First-principles data

formula  theory  result
+0.4%-strained Ir/Co₃/Pt₁/Cu₂ multilayer  spin-polarised PBEsol  work function 4.61 eV; cap's work of separation 4.07 J/m²
MgO/NiO/MgO/Pt(100) at +1.5% strain  VASP (PBE+U)  work function 3.43 eV; ordering energy 66.3 meV; work of separation 0.693 J/m²
Pd(100)|NiO|NiO|MgO at +0.4% strain  PBE+U  work function 3.57 eV; ordering energy 87.7 meV; work of separation 0.824 J/m²
Mo(100)|CaO|MnO at −0.5% strain  PBE+U  work function 2.62 eV; ordering energy 15.6 meV; film's stress -7.46 N/m; work of separation 1.56 J/m²
Ag(100)|NiO|MgO at −2% strain  Ours   (r2SCAN)  work function 3.00 eV; ordering energy 123 meV; work of separation 0.950 J/m²
Au(100)|NiO|MgO at −2% strain  Ours   (r2SCAN)  work function 3.14 eV; ordering energy 123 meV; work of separation 0.750 J/m²
Ag(100)|NiO|NiO|NiO at −0.4% strain  Ours   (r2SCAN)  work function 3.80 eV; ordering energy 134 meV; film's stress 3.86 N/m; work of separation 0.986 J/m²
Pd(100)|NiO|NiO at −2% strain  VASP (PBE+U)  work function 3.98 eV; ordering energy 69.7 meV; work of separation 0.716 J/m²
Mo(100)|MgO|CaO|MnO at −2% strain  PBE+U  work function 2.84 eV; ordering energy 19.9 meV; film's stress -4.92 N/m; work of separation 2.96 J/m²
Au(100)|NiO|NiO|NiO at +1% strain  VASP (PBE+U)  work function 3.98 eV; ordering energy 57.6 meV; work of separation 0.403 J/m²
Ag(100)|NiO|MnO|NiO at +0.7% strain  VASP (PBE+U)  work function 3.71 eV; ordering energy 49.6 meV; work of separation 0.512 J/m²
−0.5%-strained Pt/Co₃/Pd₁/Ag₁ multilayer  Quantum ESPRESSO (ultrasoft)  work function 4.69 eV; cap's work of separation 4.14 J/m²
Cu (substrate)/Co₁/Ni₃/Co₁/Rh₁/Ag₁/Zn₁ heterostructure strained by +2%  Quantum ESPRESSO (ultrasoft)  work function 4.63 eV
Cu (substrate)/Co₁/Ni₃/Co₁/Rh₁/Pd₁/Zn₁ heterostructure strained by +2%  spin-polarised PBEsol  work function 4.61 eV
−0.2%-strained Pt/Ni₃/Re₁/Ag₁ multilayer  spin-polarised PBEsol  work function 4.84 eV; cap's work of separation 6.35 J/m²
Ir-supported Co₃/Pt₁/Cu₂ film (layers listed bottom to top)  Quantum ESPRESSO (ultrasoft)  work function 4.66 eV; cap's work of separation 4.28 J/m²
Ir (substrate)/Co₃/Cu₂ (cap)  Quantum ESPRESSO (ultrasoft)  work function 4.66 eV; cap's work of separation 3.75 J/m²
−2%-strained Pt/Co₃/Rh₁/Zn₁ multilayer  spin-polarised PBEsol  work function 4.54 eV; cap's work of separation 4.89 J/m²
Ag(100)|ZnO|NiO|NiO at +0.6% strain  VASP (PBE+U)  work function 3.91 eV; ordering energy 47.5 meV; work of separation 0.344 J/m²
Os/Co2/Re1/Ag1 at −0.2% strain  spin-polarised PBEsol  work function 4.82 eV; cap's work of separation 6.65 J/m²